| Compound | Symmetry | Case | Functional | Remark | Result |
|---|---|---|---|---|---|
| LaPd4Si2 | P42/mnm | - | r2SCAN | - | E_form -0.82 eV/atom |
| MgGa2GeN4 | No. 121 | - | LDA | - | compression modulus 185 GPa |
| Pm2SeO6 | P21/c | - | PBEsol | - | f-electron excitation energy to the unoccupied bands in the Hubbard-I approximation 6.7 eV |
| copper zinc aluminum selenide (CuZn2AlSe4) | No. 121 | interstitial Na atom | a hydrogen-like model (on r2SCAN's band mass) | a hydrogen-like estimate | donor transition level below the conduction band minimum 0.02 eV; min(E_T − E_V, E_C − E_T) for the deepest defect level 0.02 eV |
| MnAl3 | I4/mmm | (111) surface | r2SCAN | - | work function Φ 4.24 eV |
| titanium tantalum antimonide (TiTaSb) | No. 139 | - | r2SCAN | - | cell volume per atom 19.5 Å3/atom |
| SrV10O15 | Cmce | - | r2SCAN | - | E_form -2.67 eV/atom |
| BaSrSiS4 | Pnma | - | r2SCAN+U ΔSCF, scaled to measurement | - | estimated E_abs (Ce³⁺, lowest 4f→5d) 3.23 eV |
| zinc indium tin oxide (ZnIn2SnO6) | No. 73 | - | r2SCAN+rVV10 | - | magnetization M 0.00 μB/atom |
| lanthanum niobium nitride (LaNbN2) | No. 62 | (102)-oriented surface | r2SCAN | - | E_surf 1.47 J m⁻² |
| Y2SiO4(CO3) | No. 2 | - | an optimally tuned hybrid (PBE-based, with a spin-orbit correction) | - | offset of the lowest direct gap above the band gap, calculated with the optimally tuned hybrid 0.05 eV |
| Ca3Ga3NbSi2O14 (CNGS) | No. 150 | neutral missing O atom | HSE06 | - | vacancy-induced Δμ_tot 0.00 Bohr magnetons |
| intermetallic Ta4V9 | No. 166 | - | r2SCAN | the magnetic order is undecided | magnetization M 0.08 μB/atom |
| intermetallic KNa2Bi | No. 225 | - | r2SCAN | - | density ρ 4.02 g/cm3; energy relative to competing phases -7 meV atom⁻¹; atomisation energy per atom 1.85 eV/atom |
| yttrium gallium selenide (Y6GaSe5) | No. 12 | (10-1)-oriented surface | r2SCAN+rVV10 | - | E_surf 0.82 J m⁻² |
| Mg4Al3Cr4AsS16 | No. 10 | (100)-oriented surface | r2SCAN | may be polar | E_surf 0.82 J m⁻² |
| RbMg(CO3)F | No. 189 | - | DD-r2SCANH with spin-orbit coupling | - | calculated bandgap 9.56 eV |
| calcium cadmium tin arsenide (CaCdSn2As4) | No. 82 | - | HSE06 | - | calculated bandgap 0.83 eV |
| K2ZnGeO4 | No. 29 | - | r2SCAN | - | electron effective mass m* 0.41 m₀ |
| intermetallic MgTiGa2 | No. 123 | (111)-oriented surface | r2SCAN | - | E_surf 1.13 J m⁻² |
| wurtzite-stannite Cu2MgSiS4 | - | - | HSE06 with spin-orbit coupling where it matters, averaged at 300 K, over all directions | - | average hole effective mass (HSE06) 1.09 m₀ |
| Be2SnSiAs4 | No. 82 | - | r2SCAN+rVV10 | - | shear modulus μ 54 GPa; Young's modulus 130 GPa |
| TiGe4O10 | No. 2 | - | r2SCAN | - | magnetization M 0.00 μB/atom |
| CsTaB2O6 | Pmn21 | - | derived from HSE06+D3, and from the study of self-trapping (r2SCAN, with the carrier's self-interaction removed), with any spin-orbit correction | - | calculated E_g (incl. any SOC shift) − STH level depth 2.41 eV |
| Ba8Sr8Ca8WMo7O48 | F-43m | - | r2SCAN | - | E_form -2.93 eV/atom |
| In3Se2S2 | C2/m | (10-1) surface | r2SCAN | - | E_surf 0.25 J m⁻² |
| La6TaO12 | R-3 | - | r2SCAN | - | E_form -3.53 eV/atom |
| perovskite CaNbO3 | - | neutral missing O atom, under oxygen-rich conditions | r2SCAN | - | formation energy 5.93 eV |
| garnet-type Ca3In2Ge3O12 | - | neutral missing O atom | r2SCAN | - | vacancy-induced Δμ_tot 0.00 Bohr magnetons |
| Zn16Se15I | No. 8 | - | r2SCANh | - | cell volume per atom 23.6 Å3/atom |
| GdNi2Sn | P63/mmc | - | r2SCAN | - | shear modulus μ 50 GPa; Young's modulus 129 GPa |
| TlBC4N4 (thallium tetracyanoborate) | No. 88 | - | G0W0 with the Bethe-Salpeter equation (from r2SCAN) | - | calculated optical band gap (G0W0-BSE) 6.57 eV; lowest direct excitonic transition energy from G₀W₀ and the Bethe–Salpeter equation 6.58 eV; calculated exciton binding energy E_b accounted for in the optical band gap 1.47 eV |